DFT results

crystal; symmetry; functional; remark; result
In2Al2AsSb3; P3m1; vdW-DF3-opt1; -; volume 30 Å³ per atom
YAgTe2; C2/m; DFT (PBEsol); doubtful: it relaxed to a cell whose proportions differ from the given one's by over 8%; mean electron effective mass 0.34 electron masses